First-principles data

With HSE06, we obtain for rhombohedral ZnGaPS (R3m, No. 160) a smallest vertical energy difference, up to 5 eV, between the electron band and the next band near the conduction band edge in HSE06 of 0.23 eV.

With r²SCAN, we obtain for trigonal Th2(CN2)N2 (P-3m1, No. 164) (temperature: 300) a lattice thermal conductivity along the c axis at room temperature (BTE, r2SCAN) of 3.84 W/m·K and a relative increase in r²SCAN κ_lat at room temperature on removing phonon-isotope scattering of 0.03 %.

Calculations on tetragonal BeSiP2 (I-42d, No. 122) with PBEsol, with the gap widened to HSE06's yield an optical dielectric constant ε∞ with the gap opened to match HSE06 of 8.5 and a static dielectric constant with the band gap corrected to the HSE06 value of 9.6.

With r²SCAN, we obtain for tetragonal Ba3Nb2S7 (I4/mmm, No. 139) a ρ(300 K) for 8 nm × 8 nm wire (r2SCAN, SOC-corrected where applicable) of 45.1 uOhm cm, a Drude scattering time τ at room temperature of 9.8 fs, a phonon-limited resistivity at 77 K from the Ziman formula (r2SCAN, including any spin-orbit correction) of 8.32 uOhm cm, a Drude plasma frequency calculated with r2SCAN of 2.97 eV, a d ln ρe-ph/dT at room temperature (r2SCAN, SOC-corrected where applicable) of 0.371 % per K and a ratio of worst-direction to best-direction resistivity in r2SCAN, after any SOC correction of 78.64.